Computed values

Calculations on a free-standing (101) film of 6 cation layers cut from tetragonal (P42/nmc) HfO2 (indexed on a 3.6 × 3.6 × 5.2 Å cell, bare, doped with 1 Si for Hf per 45 Å² cell, dopants in the second cation layer) with r2SCAN on r2SCAN+rVV10 geometries (remark: not checked against measurements) yield a solution energy with α-cristobalite consumed and monoclinic HfO₂ released of 0.747 eV per Si and a change in vacuum-level discontinuity on dopant incorporation (surface near the dopants minus remote surface) of 0.18 eV.
With PBEsol on r2SCAN+rVV10 geometries, we obtain for an isolated slab with 6 metal-atom layers built from bulk ferroelectric Pca21 ZrO₂ in the (001) orientation (polar axis c, 1×2 cell, with 2 × (OH⁻ added on the positive face and H⁺ added on the negative face), doped with 1 Si for Zr per 53 Å² cell, dopants in the outermost cation layer at the polarization's positive face) (remark: not checked against measurements) a solution energy with α-cristobalite consumed and monoclinic ZrO₂ released of 0.104 eV per Si.